v2-sregTM run on AuTa2 (I4/mcm) finished: theoretical band gap = 0.00 eV
optB88-vdW run on LaAg2Sn (P63/mmc), (10-10) surface, 12.4 Å film finished: theoretical band gap = 0.00 eV
PBEsol run on Ba2Mg2As2O (I4/mmm) finished: theoretical band gap = 0.23 eV
HSEsol run on Al2GaIn3N6 (C2), (100) surface, 9.9 Å thin film finished: theoretical band gap = 1.88 eV
HSE06 run on HgPbBaO2Br2 (Cm), (010) surface, 4.1 Å thin film finished: theoretical band gap = 4.30 eV
HSE06 run on Ag2RbCl3 (Immm), (010) surface, 8.2 Å thin film finished: theoretical band gap = 3.71 eV
optB88-vdW run on Li5NBr2 (Immm), (010) surface, 6.0 Å thin film finished: theoretical band gap = 2.07 eV
LDA run on Cu2NiBa (R3m) finished: theoretical band gap = 0.00 eV